First-principles data

Task: estimate the HSE06 result for the (10$\bar{1}$1) surface plane of trigonal tellurium (11.6 Å thick film).
Answer: work function Φ 5.3 eV
In experiments on Te (A8, P3121), the work function is 4.73 eV (thermionic).

Task: estimate the GGA-PBE result for PbSiGe$_2$ (R3m).
Answer: lattice parameter along the a axis 4.227 angstrom and c-axis length 21.17 angstrom

Task: estimate the r²SCAN result for a neutral missing Al atom in InAlN$_2$ (P3m1) (supercell size: 36 atoms, reference: pure elements).
Answer: defect formation energy 8.7 eV

Q: What does r²SCAN give for the (001) surface plane of B20 osmium monosilicide (11.9 Å thick film) (remark: doubtful: it includes the strain energy of another functional's geometry)?
A: The specific surface energy is 2.9 J/m^2.